* CsSeCN (P4/nmm): a fit to the RPA's screening (on r2SCAN's bands) screening parameter 1.19 Å⁻¹
* Na(NH3)I (Cc): a fit to the RPA's screening (on r2SCAN's bands) screening parameter 1.09 Å⁻¹